DFT results

Formula, Space group, Case, Method, Remark, Result
CH2/Mo(321), -, -, rev-vdW-DF2, -, net Bader charge on the adsorbate -0.80 e; work function change on adsorption (one adsorbate per 1.11 nm²) -0.09 eV; highest harmonic wavenumber of the adsorbate 2937 cm-1
bare Si0.5Ge0.5(100) slab with surface dimers buckled in a p(2 × 2) pattern, -, surface Ge atom (bonded to Si and 2 Ge; level with the surface's top heavy atom), HSE06 ΔSCF on r2SCAN+rVV10 geometries, one random arrangement of the alloy; a 3p hole stands in for the 3d one, "core-level Ge 3d5/2 binding energy (from the vacuum level, calibrated to one measured line) 33.47 eV; core-level Ge 3d5/2 binding-energy shift (relative to the substrate's own line) -0.47 eV"
AlN, -, "point defect As_{N}, charge +3, spin 1/2, about C1 symmetry, nucleus: Al with 3 N at 1.83 to 1.87 Å and 1 As at 2.28 Å, 2.28 Å from the atom with the most spin", DD-PBE0 on HSE06 geometries, -, quadrupole coupling eQVzz/h of ²⁷Al 11.9 MHz; net spin on the atom (in its Voronoi cell) 0.002 electrons
H-terminated Si(100)-(2×1) with one H per dimer atom, -, "reaction Si-H* + HfCl4 → Si-Cl* + HfHCl3 (ligand's swap with surface hydrogen), 1.18 nm² supercell", rev-vdW-DF2//r2SCAN+rVV10, not checked against measurements, "activation barrier (from the adsorbed state) 1.10 eV; transition-state energy (relative to the separated reactants) 0.69 eV; reverse barrier (from the adsorbed products) 0.17 eV; overall barrier (largest rise from any state to a later one, desorption included) 1.52 eV"
"V_O defect in the interface region of a-SiO2 on a-InGaZnO4, interface model 2", -, "0.4 Å into the amorphous SiO2 from interface 1, total charge +1, reaction: H in the O vacancy → the vacancy + H on a nearby anion", HISS + transition-state theory with a kT/h prefactor, "one path at one site in one model; an end point may not be fully relaxed; may include a change elsewhere in the stack; more than one step, with one saddle converged; not checked against measurements", log10 of the zero-point-corrected forward rate per second (at 125 °C) -20.3; log10 of the zero-point-corrected forward rate per second (at 400 °C) -6.5
coherent rutile TiO2/ZrO2 multilayer with periodic (001) stacking, -, "3 and 3 cation planes in turn, stress-free, space group Amm2", HSE06 on r2SCAN+rVV10 geometries, not checked against measurements, calculated band gap 3.88 eV
formation of HfI3 and CH3I from HfI4 and CH3 via gas-phase abstraction, -, -, PW6B95-D3(BJ)//ωB97X-D3(BJ), the same calculation in ωB97M-V missed its lab check on transition metals' reaction enthalpies; strong spin-orbit coupling is left out, reaction enthalpy at 298 K 116.3 kJ/mol
gas-phase reaction [AlEtCl2]2 → 2 AlEtCl2, -, -, ωB97M-V//PBE0-D3(BJ), -, dissociation enthalpy at 298 K 133.4 kJ/mol; Gibbs energy of reaction at 298 K and 1 bar 73 kJ/mol; Gibbs energy of reaction at 500 K and 1 bar 31 kJ/mol; Gibbs energy of reaction at 700 K and 1 bar -11 kJ/mol
β-Si3N4, -, "point defect N_{Si}, charge -2, spin 1/2, about C1 symmetry, nucleus: Si with 4 N at 1.72 to 1.77 Å, 2.8 Å from the atom with the most spin", r2SCAN on HSE06 geometries, the isotropic part lacks core polarization, isotropic ²⁹Si hyperfine coupling a -8.58 MHz; axial ²⁹Si hyperfine coupling b (A∥ = a + 2b) -2.62 MHz
single Cr adatom on a free-standing pristine 1T-PtSe2 monolayer, -, TS for passing through the sheet, r2SCAN+rVV10, -, distance from the sheet's mid-plane 0.01 Å; Bader charge of Cr 1.16 e; Hirshfeld moment of Cr 2.87 μB; net spin moment 2 μB; shortest Cr-Se distance 2.34 Å; shortest Cr-Pt distance 2.50 Å
H interstitial near the interface between HfO2/SiO2 and Si0.75Ge0.25(001) strained to Si, -, "depth 0.4 Å in Si0.75Ge0.25 from interface 4 between its lower (001) face and SiO2, coordinated by 2 Si at q = +1, by 1 Si at q = -1", HSE06 hybrid DFT, one site in one model; a metastable level; this method missed its lab check, transition level above valence band of Si0.75Ge0.25 (0/-1) 0.15 eV; transition level below conduction band of Si0.75Ge0.25 (0/-1) 0.76 eV; transition level above valence band of amorphous HfO2 (0/-1) 3.66 eV; transition level below conduction band of amorphous HfO2 (0/-1) 1.90 eV; transition level above valence band of amorphous SiO2 (0/-1) 4.23 eV; transition level below conduction band of amorphous SiO2 (0/-1) 3.25 eV
"dried a-SiO2 with strained, exposed Si atoms and 1.4 free OH groups per nm²", -, "O atom (bonded to P, and to Si of the surface) of intact adsorbed BuPO3H2, surface coverage 0.69 nm⁻²", r2SCAN+rVV10, "one small patch, and a learned potential made the glass; the surface is metastable, as it has a lower form; at best metastable, as a reacted form is lower", bond length O-P 1.54 Å; bond length O-Si (to the surface) 1.74 Å; height above the adsorbate-free surface's top heavy atom 0.0 Å
"missing O atom with 2 H atoms added, near the boundary of amorphous Al2O3 on amorphous InGa3Zn2O8", -, 0.3 Å into the a-InGa3Zn2O8 from interface 1, HSE06 hybrid DFT, one site in one model, "net spin moment (charge state +1) 1 μB; largest Hirshfeld spin of one atom, on H (charge state +1) 0.36 μB"
amorphous phase of In-Ga-Zn-O with 2:2:1 cation stoichiometry, -, "O atom (bonded to 1 Ga and 2 Zn; 1.62 Å from the defect) at interstitial H (charge -1; as a hydroxyl; nearest metals Ga at 2.4 Å, Zn at 2.6 Å, Zn at 2.6 Å, In at 2.8 Å and Ga at 2.9 Å)", LAK on r2SCAN geometries, "such values missed their lab check; a learned potential made the glass; it may ionize in a larger cell; metals trap two of the electrons, and in HSE06 such forms are almost never as stable as charge +1", quadrupole coupling C_Q of ¹⁷O -3.47 MHz
vacuum-separated HfO2 (101) slab containing 8 cation planes and constructed from the non-centrosymmetric orthorhombic structure (space group Pca2_1), -, "top and bottom surfaces each with 1 adsorbed HCl per 36 Å² cell, polar direction c", r2SCAN+rVV10, not checked against measurements; includes the effect of the field from its faces' net charge; it may have no barrier to the lower form; only metastable, "excess energy per surface area (mean of both faces, relative to the crystal and free HCl at 0 K) 1.075 J/m²; energy relative to the bulk monoclinic (P21/c) phase and free HCl at 0 K 349.9 meV per cation; energy change from the bare film (per HCl taken up, negative if favorable) -2.942 eV; energy above the lowest structure found for this film 47 meV per cation"
Al3Zr, Pm-3m, Al vacancy, RPBE, the same calculation in r2SCAN missed its lab check on diffusion in compounds, "migration barrier 0.88 eV; activation energy of diffusion, formation plus migration (stoichiometric crystal at 300 °C) 1.42 eV"
MgO, -, "point defect P_{O}, neutral charge state with 1 unpaired electron", DFT (PBEsol), -, distance from P to Mg (the 6 nearest Mg) 2.29 Å
gas-phase DEA pathway of Ru(CO)5 with Ru(CO)4⁻ as the ionic fragment and CO as the neutral fragment, -, -, B2GP-PLYP-D3(BJ)//ωB97X-D3(BJ), not checked against measurements, thermochemical threshold energy at 0 K -0.54 eV
substitutional Cl at the O site in amorphous InGaZnO4, -, "threefold O site in the pristine host, with Ga at 1.86 Å, Zn at 1.97 Å and In at 2.21 Å", r2SCAN meta-GGA, a learned potential made the glass; not checked against measurements; one site in one model; in a larger cell the conduction band may take its electrons; includes a lasting rearrangement of the glass, transition level below conduction band (+1/-1) -0.76 eV
bare wurtzite ZnO(10-10), -, "ligand transfer O* + Hhfac → O-H* + hfac*, which hands hfac to a top Zn atom (originally bonded to 3 O), 1.34 nm² cell", r2SCAN+rVV10, the saddle covers only a later part of the step; the saddle may be that of another motion, O-Zn distance at the transition state (a bond that the reaction forms) 3.61 Å; H-O distance at the transition state (a bond that the reaction forms) 0.97 Å; H-O distance at the transition state (a bond that the reaction breaks) 2.71 Å; lower bound on the transition state's imaginary frequency 30 cm-1
the reaction RhCl3* + Al* → RhCl2* + AlCl* on Al/Rh-terminated RhAl(110), -, -, optB88-vdW//rev-vdW-DF2, this method puts whole depositions too far uphill, reaction energy (each species adsorbed separately) -1.74 eV
the gas-phase reaction Sn(OiPr)4 → SnH(OiPr)3 + Me2CO, -, -, ωB97M-V//PBE0-D3(BJ), not checked against measurements, activation enthalpy at 298 K (one step) 182.3 kJ/mol; Gibbs energy of activation at 298 K and 1 bar (one step) 177 kJ/mol; Gibbs energy of activation at 500 K and 1 bar (one step) 173 kJ/mol; Gibbs energy of activation at 700 K and 1 bar (one step) 169 kJ/mol
a single Au adatom on graphene, -, unreacted with the surface, rev-vdW-DF2, the same calculation in r2SCAN+rVV10 missed its lab check, binding energy against the free atom (positive if bound) 0.38 eV
Pca2₁ ZrO2 with 6.25% Ge on the cation sites, -, "(001) thin film under -2% epitaxial strain, equal biaxial, one Zr30Ge2O64 SQS supercell, single-domain, Cartesian 1 along the longest lattice vector of the polar cell, 3 along +P with fluorite as the zero of polarization", r2SCAN+rVV10, not checked against measurements, elastic constant C11 400 GPa; elastic constant C22 385 GPa; elastic constant C33 411 GPa; elastic constant C23 146 GPa; elastic constant C13 123 GPa; elastic constant C12 175 GPa
adsorbate-free Cu(111) surface, -, "ordered monolayer of the phosphonic acid C10H6F17O3P (R-PO(OH)2 → RPO3H* + ½ H2, R = 1H,1H,2H,2H-perfluorodecyl), coverage 3.04 molecules nm⁻², 1 per surface cell", rev-vdW-DF2, this kind of calculation missed its lab check, "monolayer thickness (from the uncoated surface's top atom to the molecules', not counting H) 14.5 Å"
an N vacancy near the interface of Si3N4 on Si(001), -, "0.2 Å into the amorphous Si3N4 from interface 2, at a site bonded to 3 Si", r2SCAN meta-GGA, one site in one model; a nearby site is lower; a lower state of another sort isn't counted; the same calculation in HSE06 missed its lab check, transition level above valence band of Si (+1/0) 0.35 eV
Ge(OH)3⁻ (aq), -, "singlet, trigonal-pyramidal structure", B3LYP-D4/C-PCM with 12 explicit outer waters, -, mean bond length from Ge to hydroxide 1.911 Å; mean number of hydrogen bonds donated to the outer waters 3; mean number of hydrogen bonds accepted from the outer waters 5
amorphous Al2O3 surface with an OH density of 7.2 nm⁻², -, "reaction Mo(CO)6 → Mo(CO)5* + CO at a full inhibitor layer of hexanethiol (bound by HexSH + OH* → C6H13S* + H2O; 4.5 per nm²), less one molecule per cell,, 1.11 nm² surface unit cell, gas-phase pressure of 10 Pa", transition-state theory on r2SCAN+rVV10, "not checked against measurements; from a constrained structure, not a true saddle; one patch of a glass that a learned potential made; the slab has a lower form; with estimated vibrations", log10 of the prefactor of the reaction from the adsorbed state in s⁻¹ (250 °C) 12.3; log10 of the rate constant of the reaction from the adsorbed state in s⁻¹ (250 °C) -12.8
gaseous Ru(chd)(CO)3, -, "name: tricarbonyl(1,3-cyclohexadiene)ruthenium", ωB97M-V//ωB97X-D3(BJ), -, change in the cation's energy on relaxing from the neutral's geometry -0.72 eV
amorphous InGaO_x (In/Ga = 1/2), -, "O atom (bonded to 3 Ga; 2.42 Å from the defect) at an O vacancy (charge +2; the missing O was bonded to 4 Ga; nearest metals Ga at 2.1 Å, Ga at 2.1 Å, Ga at 2.1 Å, Ga at 2.2 Å and Ga at 3.3 Å)", LAK on r2SCAN geometries, such values missed their lab check; a learned potential made the glass, quadrupole coupling C_Q of ¹⁷O 6.18 MHz
H_O in a-GaZnO (Ga:Zn = 1:1), -, "Fermi energy set to the CBM, with respect to ½O2 and ½H2", HISS, "a learned potential made the glass; not checked against measurements; some of its traps are shallow in r2SCAN, and may ionise in a larger cell", standard deviation over sites of the formation energy (charge -1) 0.47 eV
beta-Ga2O3, C2/m, "Ni on Ga's site, charge 0, spin 1/2, on the Ga site with 6 O at a mean 2.00 Å, about C1 symmetry, nucleus: O with 3 Ga at 1.88 to 2.13 Å and 1 Ni at 1.89 Å, 1.89 Å from the atom with the most spin", r2SCAN on HSE06 geometries, in a test radical the isotropic part was over 25% off the all-electron value, isotropic ¹⁷O hyperfine coupling a -5.51 MHz; axial ¹⁷O hyperfine coupling b (A∥ = a + 2b) 3.68 MHz